DFT results

* isolated slab with 8 metal-atom layers built from bulk P42/nmc HfO2 in the (100) orientation, indexing cell 3.6 Å × 3.6 Å × 5.2 Å, HCl uptake of 1 per 37 Å² per side: r²SCAN+rVV10 (remark: not checked against measurements) average bond length in cation layer 1 from the surface (averaged over both surfaces) 2.122 Å, average bond length in cation layer 2 from the surface (averaged over both surfaces) 2.152 Å, average bond length in cation layer 3 from the surface (averaged over both surfaces) 2.134 Å, average bond length in cation layer 4 from the surface (averaged over both surfaces) 2.142 Å
* a-WO3 with 4.1 OH/nm² (W native oxide model), reaction O-H* + MoCl5 → O-MoCl4* + HCl, 1.46 nm² periodic slab, gas held at 10 Pa: transition-state theory on rev-vdW-DF2//r²SCAN+rVV10 (remark: this method missed its lab check on sticking probabilities; a lower path may exist; one patch of a glass that a learned potential made) activation energy of the reaction from the adsorbed state, from the local Arrhenius slope at 250 °C 1.06 eV, lg(k/s⁻¹) for the reaction starting from the adsorbed state, 250 °C 3.6, log10 of the rate constant of the reverse reaction in s⁻¹ at 250 °C 12.1, log10 of the reaction probability at 250 °C -4.2
* β polymorph of Ga2O3 (C2/m) with 9.5×10²⁰ tantalum atoms per cm³ in place of 2.5% of its gallium atoms, uncharged dopants in a regular array, each next to 6 oxygen atoms, r2SCAN lattice as before doping, SOC ignored: TASK on r²SCAN geometries (remark: not checked against measurements) theoretical mean energy of the majority-spin in-gap impurity band above the valence band maximum 3.65 eV, theoretical lower edge of the majority-spin in-gap impurity band relative to the VBM 3.64 eV, theoretical upper limit of the majority-spin band of impurity gap states above the valence-band maximum (VBM) 3.66 eV, occupation of the spin-up (majority) impurity band in the bandgap 100 %, projection of the spin-up (majority) in-gap impurity band onto the Ta atom 78 %, total projected weight on Ta's neighbors of the in-gap impurity states in the majority spin channel 10 %
* splitting of chemisorbed SiBr3I into adsorbed SiBr2I and a bromine adatom on Si-terminated NbSi2(10-12): r²SCAN+rVV10//rev-vdW-DF2 (remark: the same calculation in rev-vdW-DF2 missed its lab check; only an estimate, as no saddle converged) activation energy from the adsorbed reactant 0.43 eV, energy of the activated complex relative to the reactant in the gas phase -0.22 eV
* aluminum nitride (AlN), interstitial H paired with a native N interstitial (H_i–N_i), charge -2, Cs symmetry, atom: the defect's H, with 3 Al as neighbours: DFT-r2SCAN largest wavenumber from the one-atom partial Hessian (rest of the lattice frozen) 1796 cm^-1, middle principal Einstein frequency of the atom with the rest of the lattice held fixed 1350 cm^-1, Einstein wavenumber along the softest principal axis (all other atoms fixed) 1170 cm^-1
* alpha-Al2O3 in R-3c, interstitial C (C_i), M_tot = 0 μ_B at q = 0, M_tot = 1 μ_B at q = -1: DFT-HSE06 (remark: a lower electronic state was found; such values missed their lab check) PL band width W(0 K) for electron capture by the 0 state 0.72 eV, emission FWHM at 0 K for hole capture in charge state -1 0.75 eV
* gas-phase reaction RuCpCl(CO)2 → RuCl(CO)2 + Cp: ωB97M-V//PBE0-D3(BJ) (remark: not checked against measurements) bond-breaking enthalpy at 298 K 345.4 kJ/mol, ΔGr at 298 K and 1 bar 280 kJ/mol, ΔGr at 500 K and 1 bar 236 kJ/mol, ΔGr at 700 K and 1 bar 192 kJ/mol
* Ni-Al compound NiAl in Pm-3m, W-for-Al substitution (WAl), Δμi ≤ 0 and vacancy E_f ≥ 0 as the only bounds on the rich limits, no limits from other compounds: DFT-r2SCAN (remark: not checked against measurements) W impurity formation energy in the Ni-rich limit, referenced to bulk W 1.14 eV, W impurity formation energy in the Al-rich limit, referenced to bulk W 2.20 eV
* amorphous gallium-zinc oxide (5:1 Ga:Zn), Ga atom (bonded to 4 O at 1.82 to 1.91 Å), undefected host, quenched structure no. 2: DFT-r2SCAN (remark: such values missed their lab check; a learned potential made the glass) ⁷¹Ga quadrupolar coupling constant C_Q -18.3 MHz, ηQ 0.39
* gaseous AlMe3(NHMe2), name: (dimethylamine)trimethylaluminium: binary-encounter-Bethe (BEB) theory on Hartree-Fock orbitals with an ωB97M-V threshold (remark: not checked against measurements) maximum total ionisation cross section by electron impact 20.5 Å², E(σ_max) for electron-impact ionization 70 eV
* an isolated pair of neutral Re atoms, lowest electronic state found, relative to the separate atoms: scalar-relativistic r²SCAN (remark: not checked against measurements; lacks spin-orbit coupling, which matters here) interaction energy at a separation of 1.1 Å 164.6 eV, interaction energy at a separation of 1.2 Å 97.96 eV, interaction energy at a separation of 1.3 Å 57.07 eV, interaction energy at a separation of 1.4 Å 31.78 eV, interaction energy at a separation of 1.5 Å 16.38 eV, interaction energy at a separation of 1.6 Å 7.191 eV
* reaction Ir(hfac)* → Ir* + hfac* on Ir(111), hfac: hexafluoroacetylacetonate: r²SCAN+rVV10//rev-vdW-DF2 (remark: this method puts whole depositions too far uphill) ΔEr (each adsorbed species calculated separately) 0.17 eV
* the reaction Ni(acac)2* → Ni(acac)* + acac* on Ni(111), acac: acetylacetonate: RPBE//rev-vdW-DF2 (remark: close to its periodic image, so may depend on the cell's size; no saddle, and the path may rise further; the reactant is unbound in this method, so this means little) energy of the highest point on the proposed path relative to the adsorbed reactant 0.25 eV
* trisilylamine adsorbed on bare MgO(100), intact molecule, surface coverage 0.71 nm^-2: r²SCAN+rVV10 (remark: at best metastable, as a reacted form is lower in r2SCAN+rVV10) E_def,surf 0.53 eV, deformation energy of the adsorbate 2.95 eV, interaction energy of the deformed adsorbate and surface -4.74 eV, dispersion component of the adsorption energy from the nonlocal correlation functional -0.47 eV
* gadolinium- and scandium-doped Pca2_1 HfO2 with the two dopants on 6.25% and 6.25% of the cation sites respectively and 3.12% of the O sites vacant for charge compensation, stress-free cell, one SQS of composition Hf28Gd2Sc2O62, uniform +P to -P reversal, polar ↔ spacer layers: r²SCAN+rVV10 (remark: 4f levels left out) transition-state cell volume normalized per cation site 33.42 Å3, theoretical band gap Eg (at the transition state) 4.56 eV
* the gas-phase dissociation Ru(allyl)2(CO)2 → Ru(allyl)(CO)2 + allyl: r²SCAN-D4//ωB97X-D3(BJ) (remark: not checked against measurements) D_0 2.22 eV
* an extra Ru atom in porous organosilicate glass (SiCOH) with two methyl groups to three Si, charge -1, Fermi level at mid-gap, mean over cells' lowest sites: DFT-r2SCAN (remark: not checked against measurements; the glass is a bond-switching model) incorporation energy with respect to bulk Ru 5.94 eV, solution energy relative to a free ruthenium atom -0.33 eV
* adsorbed CH3CHCH2 species on the N-terminated (10-11) facet of ε-phase TaN: detailed balance with unit sticking on optB88-vdW//rev-vdW-DF2 (remark: the same calculation in rev-vdW-DF2 missed its lab check on binding energies) log10 of the rate constant for desorption in s⁻¹ at 200 °C -3.3, log10 of the rate constant for desorption in s⁻¹ at 300 °C 0.4, log10 of the rate constant for desorption in s⁻¹ at 400 °C 3.0
* gas-phase dissociative ionization e⁻ + SnMe2Br → SnMeBr⁺ + CH3 + 2 e⁻: ωB97M-V//ωB97X-D3(BJ) (remark: not checked against measurements) thermodynamic threshold energy at 0 K 9.83 eV
* strontium copper phosphide (SrCuP) in P63/mmc, crystal structure from r2SCAN: DFT-r2SCAN (remark: its Fermi surface is small, so slight doping could change this greatly; it has a gap, or nearly one, in some functional, so may be no metal) average carrier speed at the Fermi level 2.96 ×10⁵ m/s
* lanthanum- and yttrium-doped Pca2_1 ZrO2 with the two dopants on 3.12% and 3.12% of the cation sites respectively and 1.56% of the O sites vacant for charge compensation, stress-free cell, one SQS of composition Zr30LaYO63, uniform +P to -P reversal, polar ↔ spacer layers: DFT-r2SCAN (remark: not checked against measurements) polarization reversal barrier 37.1 meV per formula unit, energy of the switched state referenced to the as-built state, dopants staying on the same sites 16.2 meV per formula unit, Ps = ΔP/2 along the c axis 45.4 μC/cm2
* Pb2P3O10 in Cm, structure optimized with r2SCAN, axes chosen so that b > a > c: DFT-PBEsol average carrier speed at the Fermi level 1.80 ×10⁵ m/s
* pristine aluminum (111) substrate, C atom (bonded to 3 H and C) of intact adsorbed EtOH, at a coverage of 0.91/nm²: r²SCAN on r²SCAN+rVV10 geometries (remark: the hole is probably overscreened in this small cell) C Bader charge (core-hole state, incl. hole charge) -1.14 e, change in adsorbate Bader electron population from the ground state to the core-hole state (overestimates electron transfer) 0.44
* reaction RuCl2Br(g) → RuCl2(g) + Br(g): ωB97M-V//ωB97X-D3(BJ) (remark: not checked against measurements) D_0 1.74 eV
* gaseous SiF4(thf), name: tetrafluoro(tetrahydrofuran)silicon: ωB97M-V without VV10//ωB97X-D3(BJ) permanent dipole moment (PDM) 5.20 D
* a 4-atom Rh cluster on Si(111), with one CH3 on each top Si atom, unreacted with the surface: r²SCAN+rVV10 (remark: this method missed its lab check; rests on an intact structure that is metastable against reacting with the surface; the flat form may be barely stable, or a saddle; the flat form isn't level) energy of the heaped or upright form less the flat-lying form -2.89 eV
* HfSiO4 in I41/amd, vacancy of O next to a vacancy of O, in its lowest form at each charge: DFT-HSE06 (remark: not checked against measurements) charge-state transition level (+/2+) referenced to the VBM 3.40 eV, d(ET − EV)/dp, +2/+1 level -19 meV/GPa, d[EC − ε(+2/+1)]/dP 44 meV/GPa
* oxygen interstitial (O_i) in amorphous In-Zn oxide with In:Zn = 1:1, at a site where it rests at charge 0 as a peroxide ion, with O bonded to Zn at 1.97 Å, In at 2.33 Å, In at 2.40 Å, and O bonded to In at 2.17 Å, Zn at 2.35 Å, In at 2.38 Å: DD-PBE0 (remark: a learned potential made the glass; not checked against measurements, and a related check on crystals missed; a single hole may be bound too weakly; one site in one model) effective Hubbard correlation energy U of the defect -0.73 eV
* gallium antimonide (GaSb), interstitial Na (Na_i): r²SCAN+rVV10 with HSE06 band edges + a hydrogenic model with r²SCAN's band mass (remark: an unsure finite-size correction; a lower state may be missing; spin-orbit coupling matters here, and is left out) charge-state transition level (0/+) referenced to the VBM 0.88 eV, charge-state transition level (0/+) under the CBM 0.00 eV
* Ru in P63/mmc, randomly located nitrogen interstitial defects (N_i), concentration of 6.2 per 100 host sites: r²SCAN on PBEsol geometries approximate relative contribution of ruthenium to the PDOS at EF 99 %, approximate relative contribution of nitrogen to the PDOS at EF 1 %
* Ga vacancy near the interface of Al2O3 on GaN(0001), d = 0.8 Å from interface 1 into GaN, (0001) Ga-face of GaN abutting Al2O3, NN: 3 N + 1 O: DFT-HSE06 (remark: one site in one model; a metastable level; the defect moves or rebonds away from this site; includes a wider rearrangement of the stack; not converged with the cell's size; this method missed its lab check) energy of the +2/+1 transition level relative to the valence-band edge of GaN 1.95 eV, (+2/+1) charge transition level below the CBM of GaN 1.26 eV, E(+2/+1) − EV, with EV of amorphous Al2O3 2.37 eV, thermodynamic transition level (+2/+1), energy below the conduction band minimum of amorphous Al2O3 3.07 eV, energy of the +2/-1 transition level relative to the valence-band edge of GaN 1.67 eV
* D024 TiPd3 in P63/mmc, crystal structure from r2SCAN: LAK + Boltzmann transport with a constant relaxation time (remark: the same calculation in r2SCAN missed its lab check on Hall coefficients for a constant mean free path) ordinary Hall coefficient for B ∥ a and ωcτ ≪ 1 at 295 K (RH < 0 for electrons) 20.3 ×10⁻¹⁰ m³/C, ordinary weak-field Hall coefficient at 295 K with the field along the c axis (negative for electron-like carriers) 34.4 ×10⁻¹⁰ m³/C, direction-averaged ordinary low-field Hall coefficient RH at 295 K (negative for electrons) 25.0 ×10⁻¹⁰ m³/C